{"formula": "CoAl (cobalt aluminide)", "case": "thin (110)-oriented layer, thickness ≈ 8 Å, Ti substituted for the outermost Al", "xc": "DFT (PBEsol)", "DOS within ~0.2 eV of EF [states/eV per atom]": 0.921}
{"formula": "Ni2InBi", "sg": "No. 31", "case": "(100) face, film thickness 4.0 Å", "xc": "optB88-vdW", "DOS within ~0.2 eV of EF [states/eV per atom]": 0.845}
{"formula": "L10 CoPt", "case": "(110) face, film thickness 9.4 Å", "xc": "DFT (PBE)", "DOS within ~0.2 eV of EF [states/eV per atom]": 1.391, "electron spin polarization in an energy window around EF [%]": -70.06, "maximum local spin moment [Bohr magnetons]": 2.022}
{"formula": "ordered W0.5Mo0.5", "case": "thin (001)-oriented layer, ≈9-Å-thick layer, film plane {110} in the underlying cubic frame, outermost Mo exchanged for Ta", "xc": "DFT (PBE)", "DOS within ~0.2 eV of EF [states/eV per atom]": 0.730}
{"formula": "PdNiZn2", "sg": "No. 47", "case": "(110) face, film thickness 4.3 Å", "xc": "DFT (r2SCAN)", "DOS within ~0.2 eV of EF [states/eV per atom]": 0.439}
{"formula": "PdAu2", "sg": "No. 63", "case": "(001) face, film thickness 4.1 Å", "xc": "DFT-LDA", "remark": "doubtful", "DOS within ~0.2 eV of EF [states/eV per atom]": 0.494}
{"formula": "WRuO4", "sg": "No. 65", "xc": "DFT (PBEsol)", "DOS within ~0.2 eV of EF [states/eV per atom]": 0.456}
{"formula": "HfZr2N3", "sg": "No. 71", "case": "(001) face, film thickness 9.6 Å", "xc": "DFT (PBEsol)", "DOS within ~0.2 eV of EF [states/eV per atom]": 0.366}
{"formula": "Pt3Au", "sg": "No. 221", "xc": "DFT (PBEsol)", "DOS within ~0.2 eV of EF [states/eV per atom]": 1.113}
{"formula": "MgSiTe3", "sg": "No. 160", "case": "free-standing 2D crystal, 3-layer", "xc": "DFT (r2SCAN)", "DOS within ~0.2 eV of EF [states/eV per atom]": 0.425}
{"formula": "Nb2C", "sg": "P-3m1", "case": "(11-20) surface, 6.3 Å film", "xc": "DFT (PBE)", "DOS within ~0.2 eV of EF [states/eV per atom]": 0.876}
{"formula": "Ti2CN", "sg": "No. 166", "case": "(11-20) face, film thickness 6.1 Å", "xc": "WC", "DOS within ~0.2 eV of EF [states/eV per atom]": 0.572}
{"formula": "GeSi3C3Sn", "sg": "No. 156", "xc": "DFT (PBEsol)", "DOS within ~0.2 eV of EF [states/eV per atom]": 0.153}
{"formula": "RuMo", "sg": "No. 166", "case": "(11-20) face, film thickness 8.3 Å", "xc": "DFT (PBE)", "DOS within ~0.2 eV of EF [states/eV per atom]": 1.072}
{"formula": "Ru2Rh", "sg": "C2/m", "case": "(001) surface, 18.4 Å film", "xc": "DFT (PBEsol)", "DOS within ~0.2 eV of EF [states/eV per atom]": 1.065}
{"formula": "ordered Hf0.5Ti0.5Si", "sg": "No. 11", "xc": "DFT (PBE)", "DOS within ~0.2 eV of EF [states/eV per atom]": 0.262}
{"formula": "CoSi2 (cobalt disilicide)", "case": "thin (110)-oriented layer, roughly 8 angstroms thick", "xc": "BLYP", "DOS within ~0.2 eV of EF [states/eV per atom]": 0.657}
{"formula": "SrCu2Sb2", "sg": "No. 129", "case": "(110) face, film thickness 4.5 Å", "xc": "r2SCAN+SOC", "DOS within ~0.2 eV of EF [states/eV per atom]": 0.379}
{"formula": "Ni3Sn4", "sg": "No. 12", "case": "(001) face, film thickness 15.0 Å", "xc": "DFT-LDA", "DOS within ~0.2 eV of EF [states/eV per atom]": 0.588}
{"formula": "PtNiGeSi", "sg": "No. 31", "case": "(100) face, film thickness 7.1 Å", "xc": "DFT (PBEsol)", "DOS within ~0.2 eV of EF [states/eV per atom]": 0.439}
{"formula": "HfTiNbN3", "sg": "No. 44", "xc": "DFT (PBE)", "DOS within ~0.2 eV of EF [states/eV per atom]": 0.364}
{"formula": "WGeSi", "sg": "No. 63", "case": "(010) face, film thickness 16.1 Å", "xc": "DFT (r2SCAN)", "DOS within ~0.2 eV of EF [states/eV per atom]": 0.403}
{"formula": "4H-silver", "sg": "No. 194", "case": "(0001) face, film thickness 4.7 Å", "xc": "DFT (r2SCAN)", "remark": "doubtful", "DOS within ~0.2 eV of EF [states/eV per atom]": 0.280}
{"formula": "Pd3CuSn4", "sg": "No. 164", "xc": "r2SCAN+D3(BJ)-ATM", "DOS within ~0.2 eV of EF [states/eV per atom]": 0.337}